H substituting for O in wurtzite ZnO (space group P63mc) (1 in 24) was studied in DFT (LDA) (remark: doubtful: it includes the strain energy of another functional's geometry), where its substitution energy equals 4.60 eV.
Within optB88-vdW, Bi_Sb in tetradymite-type Sb2SeTe2 (1 in 14) (remark: doubtful: it includes the strain energy of another functional's geometry) is found to have a substitution energy of -0.29 eV.
Within DFT (PBEsol), Zn_Be in wurtzite beryllium oxide (1 in 36) is found to have a substitution energy of 3.73 eV.
Hf_Al (site 2 of 3) in FeAl6 (space group Cmcm) (1 in 24) was studied in DFT (PBEsol), where its substitution energy equals -0.26 eV.
Within rev-vdW-DF2, Sb substituting for Se (site 1 of 4) in Pt5Se8Te2 (space group P-1) (1 in 16) (remark: doubtful: it includes the strain energy of another functional's geometry) is found to have a substitution energy of 0.20 eV.
Within PET-MAD-S 1.6 (machine-learned potential), La_Y in Y2CuAs2 (space group P6_3/mmc) (1 in 12) is found to have a substitution energy of 0.05 eV.
Te_I in AgCu2I4 (space group I-4) (1 in 20) was studied in DFT (LDA) (remark: doubtful: it includes the strain energy of another functional's geometry), where its substitution energy equals 1.33 eV.
Ir substituting for Pt in Mg6Rh2Pt (space group P-3m1) (1 in 4) was studied in SevenNet-l3i5 (machine-learned potential), where its substitution energy equals 1.24 eV.
Co_Rh in CeRhIn5 (space group P4/mmm) (1 in 4) was studied in MACE-MPA-0 (machine-learned potential), where its substitution energy equals 1.25 eV.
Cl_Se (site 1 of 2) in CuBSe2 (space group Pna2_1) (1 in 16) was studied in DFT (PBEsol), where its substitution energy equals 1.24 eV.
Within MS-PBEl, Ag_Pt in Pt2Cu5Ge (space group Pbam) (1 in 8) (remark: doubtful: it includes the strain energy of another functional's geometry) is found to have a substitution energy of 1.23 eV.
Within hybrid DFT (HSE06), Al_Si (4-fold site) in ordered SrZn2Ge0.5Si1.5 (space group P-4m2) (1 in 12) is found to have a substitution energy of -0.21 eV.
Within r2SCAN+SOC, Nb substituting for Ta in LiBa3Ta2O9 (space group P-3m1) (1 in 6) (remark: doubtful: it includes the strain energy of another functional's geometry) is found to have a substitution energy of 0.66 eV.
Al_Ge (site 2 of 3) in Y2Pt3NiGe4 (space group C222) (1 in 12) was studied in BLYP (remark: doubtful: it includes the strain energy of another functional's geometry), where its substitution energy equals -1.46 eV.
Bi_Nb in Sc3NbO (space group R-3m) (1 in 7) was studied in PET-MAD-S 1.6 (machine-learned potential), where its substitution energy equals -3.17 eV.
Within MS1, Te_I in ZrIBr2 (space group Amm2) (1 in 8) (remark: doubtful: it includes the strain energy of another functional's geometry) is found to have a substitution energy of 0.38 eV.
Li_Mo in MoAl5 (space group R-3c) (1 in 8) was studied in DFT (LDA) (remark: doubtful: it includes the strain energy of another functional's geometry), where its substitution energy equals 1.92 eV.
Cr_Pt in FeSi-type PtAl (1 in 32) was studied in r2SCAN+rVV10 (remark: doubtful), where its substitution energy equals 1.88 eV.
Si_Sn in SnSe5 (space group C2/m) (1 in 6) was studied in vdW-DF2 (remark: doubtful: it includes the strain energy of another functional's geometry), where its substitution energy equals 0.25 eV.
Within DFT (r2SCAN), Pb_Ag (site 1 of 2) in Ag2CuAsS4 (space group I-4) (1 in 8) is found to have a substitution energy of 0.64 eV.
Pd substituting for Ni (site 3 of 3) in WNi7 (space group P-6m2) (1 in 21) was studied in vdW-DF-cx (remark: doubtful: it includes the strain energy of another functional's geometry), where its substitution energy equals 0.23 eV.
Ga substituting for Au in Hf4AuGeN2 (space group P-6m2) (1 in 4) was studied in DFT (LDA) (remark: doubtful: it includes the strain energy of another functional's geometry), where its substitution energy equals -0.01 eV.
B_Ge (site 1 of 6) in SnGe11 (space group P-4m2) (1 in 44) was studied in hybrid DFT (HSE06), where its substitution energy equals 1.33 eV.
Within r2SCAN+SOC, Pb_In in Ni3InSn2 (space group P6/mmm) (1 in 6) is found to have a substitution energy of 0.83 eV.